Calculated properties

r2SCAN+rVV10//rev-vdW-DF2 run on reaction Ru(C2H5)Cp(CO)2* + O* → Ru(cyclo[CCHCHCHCH])(C2H5)(CO)2* + OH* on Ru(0001) precovered with 7.5 O per nm², 1.59 nm² cell (remark: the same calculation in rev-vdW-DF2 missed its lab check on clean surfaces' barriers; the clean surface's cell may differ in width) finished: transition-state energy relative to that on the clean surface, both referenced to the gas phase = 1.22 eV
RPBE//rev-vdW-DF2 run on decomposition of surface-bound MoO2I2 to surface-bound MoO2I and I on Mo(110) with 8.9 coadsorbed C atoms per nm², 1.12 nm² cell (remark: the layer has a lower arrangement that the search missed; the surface itself rearranges; the layer rearranges into a higher form than its reference, and a lower one may exist; may include a further rebuilding of the surface; the clean surface's value is doubtful) finished: transition-state energy relative to that on the clean surface, both referenced to the gas phase = -0.74 eV
RPBE//rev-vdW-DF2 run on (CH3)3CNH2* → CH3C(CH2)(CH3)NH2* + H* on Rh(111) already carrying 7.9 × 10¹⁴ NH/cm², 1.01 nm² cell (remark: the layer rearranges into a higher form than its reference, and a lower one may exist; it binds differently on the clean surface) finished: transition-state energy relative to that on the clean surface, both referenced to the gas phase = 2.43 eV